First-principles data

DFT (PBE) predicts that Cr2PSe3Br3 (space group Cc) has a calculated E_g^dir of 0.94 eV. DFT (r2SCAN) predicts that niobium pentafluoride (space group C2/c) has a calculated E_g^dir of 5.42 eV. hybrid DFT (HSE06) gives O3-nickel dioxide a calculated E_g^dir of 2.91 eV. HSEsol gives Cs2Ba3SiCl4 (space group Immm) a calculated E_g^dir of 0.44 eV, a crystal density of 3.76 g/cm3 and a decomposition energy (negative if stable) of 29 meV atom⁻¹.